First-principles data

Calculations on C1 Ru2 [Pnnm, No. 58] with MACE-MPA-0 (machine-learned potential) (remark: doubtful: it relaxed to a cell whose proportions differ from the given one's by over 8%; without LO-TO splitting) yield an ω_max(Γ) of 476 cm-1.